Computed values

| Compound | Case | Functional | Result |
|---|---|---|---|
| (101)-oriented alpha-cristobalite SiO2 with a silanol number of 4.9 OH/nm2 (all single silanols) | reaction O-SiHCl2* + N2O → O-SiCl2(OH)* + N2 (oxidant's insertion; following O-H* + SiHCl3 → O-SiHCl2* + HCl; the grafted Si is bonded to one O of the surface), 1.63 nm² cell | r2SCAN+rVV10 | Hirshfeld charge of the reacting H atom (at the transition state) -0.03 e; Hirshfeld charge of the reacting N atom (at the transition state) 0.18 e; Hirshfeld charge of the reacting O atom (at the transition state) -0.11 e; highest occupied level of the slab (after the step, with any gaseous product gone, relative to vacuum) -7.65 eV; lowest unoccupied level of the slab (after the step, with any gaseous product gone, relative to vacuum) -1.19 eV |
| hydroxylated α-Al2O3(0001), with 5.1 terminal OH and 5.1 bridging OH per nm² | reaction O-H* + Si2Cl6 → O-Si(SiCl3)Cl2* + HCl (first ligand exchange; SiCl3 = trichlorosilyl), 1.37 nm² cell | r2SCAN+rVV10 | Hirshfeld charge of the reacting H atom (at the transition state) 0.12 e; Hirshfeld charge of the reacting Si atom (at the transition state) 0.31 e; Hirshfeld charge of the reacting Cl atom (at the transition state) -0.21 e; highest occupied level of the slab (after the step, with any gaseous product gone, relative to vacuum) -7.77 eV; lowest unoccupied level of the slab (after the step, with any gaseous product gone, relative to vacuum) -2.08 eV |